Computed values

Task: estimate the LC-ωPBE-D3(BJ)/SMD//B3LYP-D4 result for the Br₂-induced oxidation in water of the Al–As linkage in an AlCl₂(H₂O)–AsH₂ cluster representing AlAs (stepwise oxidative pathway, 1 M etchant, 3 added explicit waters) (remark: this method missed its lab check; no saddle was found, so a constrained structure stands in for it; includes the metal's uptake of water; the metal may hold too few waters).
Answer: ΔG_rel of the first saddle point vs. separated reactants, new As-Br bond with Br-Br breaking, 25 °C 5.3 kJ mol⁻¹

Task: estimate the harmonic transition-state theory on RPBE//rev-vdW-DF2 result for the elementary step HCOOH* → HCO* + OH* on Ru(0001) at an O precoverage of 9.8 nm⁻² (A = 1.02 nm²) (remark: the barrier may be too high, as the path starts above the reactants' lowest state; the layer rearranges into a higher form than its reference, and a lower one may exist; any barrier to entering the layer is left out).
Answer: log10 of the probability of reaction per impinging gas molecule at 300 °C, provided the layer does not block it -14.4

Q: What does r²SCAN+rVV10 give for the reaction O-H* + AlMe3 → O-AlMe2* + CH4 (first ligand exchange) on dried amorphous SiO2, with strained, exposed Si and 1.4 free OH per nm² (1.45 nm² cell) (remark: one patch of a glass that a learned potential made)?
A: The ΔZPE‡ (transition state minus adsorbed state) is -0.07 eV, the ZPE contribution to the saddle-point energy relative to the separated reactants is -0.03 eV, the ZPE correction to the adsorption energy of the unreacted adsorbed state is 0.04 eV and the ΔZPE of reaction (separated reactants → separated products) is 0.05 eV.

Q: What does optB88-vdW//rev-vdW-DF2 give for the elementary step MoO₂Cl* → MoOCl* + O* on the O-precovered (8.9 per nm²) Si-terminated Mo₃Si(110) surface (A = 1.35 nm²) (remark: the same calculation in rev-vdW-DF2 missed its lab check on clean surfaces' barriers; the layer has a lower arrangement that the search missed; the barrier may be far too high, as the path may not begin at the reactant's lowest pose; the surface itself rearranges; the layer rearranges into a higher form than its reference, and a lower one may exist; the clean surface was searched harder than the layer)?
A: The coverage-induced shift of the transition-state energy from its clean-surface value, both relative to the gas phase is -0.30 eV.

Task: estimate the r²SCAN+rVV10 result for the reaction Zr* + 4 F* + 4 SiH4(g) → Zr vacancy + ZrH4(g) + 4 SiH3F(g) at a top Zr atom (originally bonded to 6 F) on β-ZrF4(-111) (1.80 nm² cell) (remark: this method missed its lab check on which materials etch).
Answer: total reaction energy per atom removed 7.81 eV

Q: What does RPBE//r²SCAN+rVV10 give for the reaction O-H* + InMe3 → O-InMe2* + CH4 (first ligand exchange) on monoclinic ZrO₂(001) bearing 7.5 bridging OH per nm² (hydroxylated) (simulation cell of area 1.07 nm²) (remark: not checked against measurements)?
A: The E(pre-reaction complex) − E(surface) − E(gas-phase reactant) is 0.25 eV, the overall reaction energy ΔE (isolated reactants → isolated products) is -1.12 eV, the energy of reaction ΔE_r at the most favourable site studied (reactants and products both separated) is -1.02 eV, the reaction energy from isolated reactants to adsorbed products (before desorption) is -0.97 eV and the desorption energy of the gaseous byproduct is -0.15 eV.

Task: estimate the r²SCAN+rVV10 result for the etch step CF3I(g) → CF3 (on 1 Al and 1 O) + I (on 2 Al) (CF3I breaking its C-I bond) on adsorbate-free (11̄02) surface of alpha-phase Al₂O₃ (in-plane cell area of 1.22 nm²).
Answer: outward supercell dipole with surface-bound products minus that of the starting surface -0.38 e Å

Q: What does PBEsol give for the band of the Si-H stretch of SiH2 bonded to N and O (the lower in wavenumber of 2 such; one mode per cell) at the reacting site before the step O-H* + O-SiH2(NHtBu)* → (O)2SiH2* + tBuNH2 (earlier: SiH2(NHtBu)2 binds at O-H and loses NHtBu as tBuNH2) on a-InGaZnO₄ with 6.9 surface OH sites per nm² (simulation cell of 1.2 nm²) (remark: not checked against measurements; one small patch, and a learned potential made the glass)?
A: The IR intensity per cell from the dynamic dipole normal to the surface is 23 km/mol.

Q: What does PBEsol on HSE06 geometries give for an iridium dopant on a gallium site (IrGa) in β-Ga₂O₃ (charge +1, spin 1/2, on the Ga site with 6 O at a mean 2.00 Å, about Cs symmetry, nucleus: Ga with 4 O at 1.82 to 1.88 Å, 3.37 Å from the atom with the most spin, mean of 2 alike) (remark: the isotropic part lacks core polarization)?
A: The ⁶⁹Ga isotropic hyperfine coupling is -17.3 MHz and the dipolar hyperfine coupling T(⁶⁹Ga) (A∥ = A_iso + 2T) is -0.63 MHz.

Q: What does PBEsol give for a CuInP₂S₆-type monolayer of CuBiP₂Se₆ (in a form with the mobile ion in the middle plane, moved towards the other metal, on the polar form's lattice) (remark: not checked against measurements)?
A: The energy difference from the polar phase is -2.09 meV per 10-atom cell.

Q: What does r²SCAN+rVV10 give for wz-GaN:Zn,Sn with 25% Zn and 25% Sn as percentages of all cation sites (relaxed lattice parameters and positions (zero stress), one Ga₂₄Zn₁₂Sn₁₂N₄₈ SQS, no configurational averaging)?
A: The average Bader charge per Ga atom is 1.66 e, the average Bader charge per Zn atom is 1.12 e, the average Bader charge per Sn atom is 2.02 e and the average Bader charge per N atom is -1.61 e.

Task: estimate the HSE06 result for a defect pair of a magnesium dopant on a silicon site and a titanium dopant on a silicon site (MgSi–TiSi) in beta-Si₃N₄ (charge -1, spin 1/2, about C1 symmetry, nucleus: Ti with 4 N at 1.77 to 1.91 Å, part of the defect, 4.59 Å from the atom with the most spin) (remark: not checked against measurements).
Answer: ⁴⁷Ti quadrupolar coupling constant -29.1 MHz and η_Q 0.37